Calculated properties

Formula & Space group & System & Method & Remark & Result & experiment \\
\hline
rhombohedral BiTiSc2O6 & R3 & (11-20) in-plane biaxial strain of +2.4% & PBEsol & - & net magnetic moment 0.10 μB per atom & - \\
HgZnSeTe & P3m1 & - & r2SCAN & without LO-TO splitting & highest zone-center phonon frequency 204 cm⁻¹ & - \\
B2 CoFe & Pm-3m & - & PBEsol & - & formation energy -0.03 eV per atom & - \\
wurtzite ZnSe & P63mc & - & PET-OMat-S (machine-learned potential) & - & bulk modulus 56 GPa & ZnSe (F-43m): bulk modulus = 61.8 GPa \\